optB88-vdW run on monoclinic As2Se3 [C2/m], palladium-on-arsenic substitution (6-fold site), 1 of 12 replaced (remark: doubtful: the moment doesn't fit the electron count, so bands are partly filled on this k-mesh) finished: net spin moment of the cell = 0.574 μB, largest spin moment on one atom = 0.166 μB
DFT (r2SCAN) run on tetragonal Ta3W [P4/mmm], molybdenum-on-tungsten substitution, 1 of 8 replaced finished: substitution energy = -0.15 eV